compound & symmetry & system & functional & result \\
\hline
C11H6Li2N6O & Ima2 & - & r2SCAN+rVV10 shifted to the HSE06 gap & RI (long-wavelength limit) 1.65; clamped-ion dielectric permittivity ε(∞) 2.71; refractive index at a wavelength of 589 nm 1.68; Δn (long-wavelength limit) 0.189; birefringence value (Δn) at λ = 589 nm 0.207; Abbe number 30 \\
KCdMnCl5 & C2/c & - & r2SCAN+U+rVV10 & magnetic moment 0.00 Bohr magnetons per atom \\
Rb3ThNp3Se8 & C2/m & 237Np Mössbauer parameters & r2SCAN+rVV10 & mean isomer shift δ with respect to NpAl2 24 mm/s \\
CsHoSnCl6 & P312 & - & r2SCAN+rVV10 & Cl 3p orbital occupancy per atom 5.5; centre of gravity of the occupied Cl 3p states with respect to the top of the valence band -2.41 eV \\
Rb4Ru2OCl10 & I4/mmm & - & r2SCAN+rVV10 shifted to the HSE06 gap & theoretical excess of the optical onset over the energy gap 0.27 eV; direct absorption edge (α = 10 μm⁻¹) 1.93 eV \\
chopinite Mg3(PO4)2 & P21/c & - & r²SCAN & m_e*[010] 0.45 m₀; electron mass parallel to the a-axis 0.46 m₀; conduction-band effective mass normal to the (001) plane 0.48 m₀ \\
La3IrAl3Si2 & P-62m & 193Ir Mössbauer parameters & r²SCAN & δ(Ir) relative to metallic Ir 0.72 mm/s \\
CaYPtZn & Amm2 & - & r²SCAN & shear modulus μ 23.8 GPa; Young's modulus E 63.7 GPa; Poisson's ratio (μ) 0.34; mass density 6.93 g/cm^3; B 64.0 GPa; A^U 0.42 \\